Computed values

Calculations on Sc substituting for Ta in TaSi2 in P3112 (1 in 9) with HSE06 yield a substitution energy of 0.31 eV.
Calculations on Sn substituting for Sb (3-fold site) in YSb4Te7 in P-3m1 (1 in 12) with HSE06+D3(BJ) yield a substitution energy of -1.23 eV.
With r²SCAN, we obtain for Sn-site Pb (PbSn) in ZrCuSn in No. 187 (1 in 12) a substitution energy of 0.78 eV.
Calculations on As-site P (PAs) (site 4 of 4) in Ga<sub>6</sub>AlAs<sub>7</sub> in No. 119 (1 in 14) with PBEsol+D3(BJ) (remark: doubtful: it includes the strain energy of another functional's geometry) yield a substitution energy of -0.20 eV.